trigonal niobium chromium aluminum carbide Nb3CrAl2C2 (space group No. 156) by rev-vdW-DF2 → density of states within about 0.4 eV of the Fermi energy 0.498 states/eV per atom
orthorhombic intermetallic Co4PtNi (space group No. 25), neutral Co antisite on the Ni site (Co_Ni), 36-atom supercell by BEEF-vdW → density of states within about 0.4 eV of the Fermi energy 1.077 states/eV per atom, electron spin polarization in an energy window around EF -64.60 %, total spin moment ms of the cell 47.51 μB, highest spin moment of any atom 1.738 μB